When tetragonal InLiO<sub>2</sub> (I4<sub>1</sub>/amd, No. 141) (-3.6% equibiaxial strain in (001), other strain components zero) is calculated with PBEsol, the total energy per atom referenced to zero strain is 36.08 meV per atom and the avg. in-plane stress (+ = tension) is -15.87 GPa.
When monoclinic N<sub>8</sub>Si<sub>5</sub>Zr (Pm, No. 6) (+3% equibiaxial strain in (010), other strain components zero) is calculated with GFN1-xTB (tight binding), the total energy per atom referenced to zero strain is 24.03 meV per atom and the avg. in-plane stress (+ = tension) is 10.21 GPa.
We ran MACE-MPA-0 (machine-learned potential) on orthorhombic AgCdCu (Imma, No. 74) ((010)-plane biaxial strain: +1%) and found that its total energy per atom referenced to zero strain is 1.080 meV per atom and its avg. in-plane stress (+ = tension) is 0.989 GPa.
When cubic CaTiO3 (Pm-3m) (+2% biaxial strain in the (001) plane) is calculated with r²SCAN, the total energy per atom referenced to zero strain is 11.19 meV per atom and the avg. in-plane stress (+ = tension) is 7.535 GPa.
When ScInGaAlS6 (R3) (-1.5% biaxial strain in the (11-20) plane, other dimensions held) is calculated with PET-OMAD-S+D3(BJ) (machine-learned potential), the total energy per atom referenced to zero strain is 5.780 meV per atom and the avg. in-plane stress (+ = tension) is -3.381 GPa.
When Nowotny–Juza LiPZn (uniaxially strained by +1% along [001]) is calculated with PBEsol, the total energy per atom referenced to zero strain is 0.381 meV per atom.
When monoclinic NbO<sub>5</sub>Ta (Pm, No. 6) (uniaxially strained by +2% along [001]) is calculated with optB88-vdW, the total energy per atom referenced to zero strain is 0.540 meV per atom and the uniaxial tensile stress (negative in compression) is 1.221 GPa.
We ran CHGNet 0.3.0 (machine-learned potential) on rhombohedral Co<sub>6</sub>Cu (R-3m, No. 166) ((0001)-plane biaxial strain: -2%) and found that its total energy per atom referenced to zero strain is 8.124 meV per atom and its avg. in-plane stress (+ = tension) is -5.956 GPa.